crystal  symmetry  theory  result
PbMn2Br6  C2/m  r2SCAN+U+rVV10  effective mass of electrons 0.83 m_0
MgCuRbSe2  Cmme, No. 67  r2SCAN+rVV10  C11 41.2 GPa; C12 9.3 GPa; C13 16.6 GPa; C22 47.1 GPa; C23 23.4 GPa; C33 43.9 GPa
Rb2PbC2O6  R-3m, No. 166  r2SCAN shifted to the HSE06 gap  energy at which direct absorption first reaches 1 per micrometre 5.17 eV; calculated onset energy in excess of the band gap E_g 0.24 eV; energy at which direct absorption first reaches 10 per micrometre 5.28 eV; α at 589 nm (direct transitions only) 0.00 per μm; ideal solar cell efficiency for a 0.5 μm thick absorber with direct absorption only 0.0 %
Ga2IrTi  Cmcm, No. 63  r2SCAN  bare conduction-electron plasma energy E_p 3.99 eV; lowest of the three principal unscreened plasma energies 2.92 eV; lowest volume plasmon energy E_p 18.78 eV; localized surface plasmon resonance quality factor −ε_1/ε_2 at 633 nm 0.05; percentage of solar radiation absorbed by an opaque slab 42 %; visible light transmission (VLT) through a 10 nm film 25 %
KCuHgCl5  C2/c  r2SCAN+U+rVV10  ΔE_hull 70 meV per atom; density 3.79 g/cm^3; ΔE_f with SOC -1.078 eV per atom
WCuSr2O6  I4/m, No. 87  r2SCAN  spacing between the uppermost valence band and the next one of like spin 0.32 eV
BaCs3Ge2Br9  P-3m1, No. 164  r2SCAN+rVV10  n-type DOS effective mass 0.76 m_0; effective density of states for electrons at T = 300 K 1.7e+19 cm⁻³; ΔE to next CB 0.03 eV; valence-band hole effective mass 0.44 m_0; m*_DOS,h 0.40 m_0; effective density of states in the valence band at 300 K 6.4e+18 cm⁻³
Na3Np4O12  C2/c  r2SCAN  formation energy per atom -3.0 eV per atom
AuYP2  P4/nmm, No. 129  r2SCAN  V/N 19 Å³/atom
Zr5FeSn3  P63/mcm  r2SCAN  abs(m_spin) on Fe (SOC) 2.41 Bohr magnetons; spin contribution to the total magnetic moment with SOC 1.13 μB per formula unit
Mn3Nd2Sb4S12  P-1, No. 2  r2SCAN  shear modulus 25.3 GPa; modulus of elasticity 63.4 GPa; Poisson's ratio σ 0.25; density 4.68 g/cm^3; bulk modulus (K) 40.7 GPa; universal anisotropy index A^U 0.40
IrSrGe2Si  I4mm, No. 107  r2SCAN  formation energy per atom -0.6 eV per atom
MgZn2Al  P4/mmm  r2SCAN  abs(C_Q) for Zn 2.48 MHz; highest nuclear quadrupole resonance frequency of zinc 0.734 MHz; V_zz(Al) 0.67 ×10²¹ V/m²; quadrupole asymmetry parameter for aluminum 0.00; abs(C_Q) for Al 2.39 MHz; highest nuclear quadrupole resonance frequency of aluminum 0.716 MHz
PtCs2H4F10  P2_1/c, No. 14  r2SCAN  V_zz(Cs) 2.93 ×10²¹ V/m²; quadrupole asymmetry parameter for cesium 0.11; abs(C_Q) for Cs 0.243 MHz; highest nuclear quadrupole resonance frequency of cesium 0.052 MHz
AuCaF6  P-1, No. 2  r2SCAN shifted to the HSE06 gap  n(589 nm) at 27° from the a axis 1.72; n(589 nm) at 35° from the b axis 1.74; n(589 nm) at 55° from the b axis 3.02
Bi2Ga2In  P4/mbm, No. 127  r2SCAN+rVV10  bare conduction-electron plasma energy E_p 6.05 eV; lowest of the three principal unscreened plasma energies 5.05 eV; lowest volume plasmon energy E_p 13.37 eV; localized surface plasmon resonance quality factor −ε_1/ε_2 at 633 nm 1.0; percentage of solar radiation absorbed by an opaque slab 18 %; visible light transmission (VLT) through a 10 nm film 9 %
AmCsPS4  P2_1/m, No. 11  r2SCAN+rVV10 shifted to the HSE06 gap  calculated onset energy in excess of the band gap E_g 0.21 eV; energy at which direct absorption first reaches 10 per micrometre 2.23 eV; α at 589 nm (direct transitions only) 5.1 per μm; ideal solar cell efficiency for a 0.5 μm thick absorber with direct absorption only 24.9 %
C12H11Br2NO4  P-1  r2SCAN+rVV10  2p orbital population per N atom (occupied states) 3.5; centroid of the occupied N 2p PDOS (E_VBM = 0) -5.47 eV; 4p orbital population per Br atom (occupied states) 5.0; centroid of the occupied Br 4p PDOS (E_VBM = 0) -2.14 eV
Zn4AuPd  C2/m, No. 12  r2SCAN  worst-axis resistivity scaling figure of merit ρ_0 × λ 9.98 ×10⁻¹⁶ Ω m²
CoFeCaP2  I-4m2, No. 119  r2SCAN  formation energy per atom -0.8 eV per atom
Ag8Al  I4/mmm  r2SCAN  V/N 17 Å³/atom
ReH7C2O5  P-1, No. 2  HSE06  calculated direct band gap 4.83 eV; calculated fundamental gap including spin–orbit effects 4.72 eV; calculated direct gap E_g,dir with spin-orbit coupling included 4.78 eV
Mn5Ge3  C2/c, No. 15  r2SCAN  worst-axis resistivity scaling figure of merit ρ_0 × λ 20.4 ×10⁻¹⁶ Ω m²; spin polarisation of the current 63 %
Bi2MnTi4  I4/mcm, No. 140  r2SCAN  abs(C_Q) for Mn 10.6 MHz; highest nuclear quadrupole resonance frequency of manganese 3.19 MHz; V_zz(Bi) 19.3 ×10²¹ V/m²; quadrupole asymmetry parameter for bismuth 0.39; abs(C_Q) for Bi 197 MHz; highest nuclear quadrupole resonance frequency of bismuth 32.5 MHz